Within r2SCAN, monoclinic Sn₂Fe₂Th₂C (C2/m) is found to have a shortest Fe–C distance of 1.83 Å, a shortest Fe–Sn distance of 2.61 Å and a shortest Th–C distance of 2.73 Å.

Within r2SCAN, Sr3MgSn6 (R-3c) is found to have a shortest Sn–Sn bond length of 2.82 Å, a shortest Mg–Sn distance of 3.10 Å and a shortest Sr–Sn distance of 3.37 Å.